Computed values

## water-induced Si–O bond scission in aqueous Si(OSiH₃)₂(OCH₃)-OSiH₃ (a molecular model of SiO₂), 3 additional explicit water molecules, pure water, associative mechanism
ωB97M-V/C-PCM//B3LYP-D4 results
remark: this method missed its lab check; in ωB97M-V/SMD it lies below a neighboring minimum, so is no barrier from that side
Gibbs energy of the second transition state relative to the separated reactants (H transfer, 25 °C): 87.8 kJ/mol
Gibbs energy of the third transition state relative to the separated reactants (H transfer, 25 °C): 82.1 kJ/mol
Gibbs energy of the fourth transition state relative to the separated reactants (Si-O breaks, 25 °C): 72.6 kJ/mol